First-principles data

We ran r2SCAN+D3(BJ) on Zn_{Mo} in molybdenite (moly disulfide) (P6_3/mmc, No. 194) (1 in every 18 substituted) and found that its calculated largest energy gap near the Fermi level is 0.265 eV and its calculated energy gap between occupied and unoccupied states is 0.000 eV.
When Ca3VN3 (calcium vanadium nitride) (Cmcm, No. 63) is calculated with HSE06, the calculated largest energy gap near the Fermi level is 1.882 eV and the calculated energy gap between occupied and unoccupied states is 1.882 eV.
When As_{Al} in calcium titanate-type magnesium aluminium oxide (1 in every 20 substituted) is calculated with HSE06, the calculated largest energy gap near the Fermi level is 5.094 eV and the calculated energy gap between occupied and unoccupied states is 5.094 eV.
We ran evGW0@r2SCAN on Rb2NaLiTe2 (rubidium sodium lithium telluride) (P-4m2, No. 115) and found that its calculated largest energy gap near the Fermi level is 3.618 eV and its calculated energy gap between occupied and unoccupied states is 3.618 eV.